Simulation summary

HfZrNb<sub>2</sub>O<sub>8</sub> (space group C222) was studied in SevenNet-0 (machine-learned potential), where its bulk modulus equals 154 GPa.